First-principles data

Formula	Symmetry	System	Theory	Result
BaCa$_{2}$NP	#123	under an applied pressure of 3 GPa	DFT (LDA)	calculated electronic band gap 0.0 eV
Ba$_{3}$Al$_{2}$In$_{4}$	#12	cell parameters taken from Sr$_{3}$Al$_{2}$In$_{4}$	DFT-HSE06	density of states N(E) averaged over approximately E$_{F}$ ± 0.2 eV 0.351 states/eV per atom